Simulation summary

When KYSeS (space group C2/m) is calculated with HISS (remark: doubtful: it includes the strain energy of another functional's geometry), the ΔE_mix vs. P-3m1 KYS2 and P-3m1 KYSe2 is 7.188 meV atom⁻¹.